crystal	symmetry	case	functional	remark	result
tetragonal ScCo$_{2}$BSi(100) slab	I4mm, no. 107	film thickness 3.6 Å	vdW-DF2	doubtful: it includes the strain energy of another functional's geometry	surface energy 2.0 J/m2
La2SeSTe4	-	2D sheet	EV93	-	work function 4.4 eV
Al7P4As3	Cm	C substituting for As (site 1 of 3), 1 in 6	r²SCAN	-	lattice constant a 16.96 Å; lattice constant b 3.843 Å; lattice constant c 9.517 Å; mean distance from the doped site to its 4 nearest neighbours 1.995 Å; change in volume per atom -4.533 %
cubic TaRhCuGa	F-43m, no. 216	$\mathrm{Ta_{Ga}}$[0], simulation box of 32 atoms	r2SCAN+D3(BJ)-ATM	-	computed gap between filled and empty levels 0.000 eV
trigonal Sr$_{2}$NiCu$_{3}$Si$_{2}$(11-20) slab	P3m1, no. 156	film thickness 8.1 Å	PBEsol	-	work function 3.5 eV
Ti2Ru3IrAl2	P4/mmm	-	MS1	-	density of states within about 0.4 eV of the Fermi level 0.305 states/eV per atom
tetragonal HfNi$_{2}$Cu	I4/mmm, no. 139	$\mathrm{Zr_{Hf}}$, 1 of 8 replaced	AM05	-	density of states within about 0.4 eV of the Fermi level 0.415 states/eV per atom
tetragonal Co$_{3}$Ni$_{4}$Cu	P4mm, no. 99	$\mathrm{Pt_{Ni}}$ (next to 4 Cu and 8 Ni), doped with 25% platinum	r²SCAN	-	density of states within about 0.4 eV of the Fermi level 0.964 states/eV per atom; spin polarisation near the Fermi level -67.15 %; net spin moment of the cell 8.089 μB; largest spin moment on one atom 2.042 μB
rhombohedral Pd$_{3}$AuSn$_{2}$Sb$_{6}$(0001) slab	R-3, no. 148	film thickness 3.8 Å	HSE06	doubtful: it includes the strain energy of another functional's geometry	surface energy 0.4 J/m2
monoclinic La$_{2}$Rh$_{2}$Zn(001) slab	C2/c, no. 15	film thickness 11.5 Å	HSE06	doubtful: it includes the strain energy of another functional's geometry	surface energy 1.2 J/m2
rhombohedral Fe$_{2}$S$_{3}$	R-3c, no. 167	-	v2-sregTM	-	computed band gap 0.0 eV
B1 SrO	-	$\mathrm{As_{O}}$, 1 of 16 replaced	r²SCAN	-	lattice constant a 5.259 Å; mean distance from the doped site to its 6 nearest neighbours 2.841 Å; change in volume per atom 5.292 %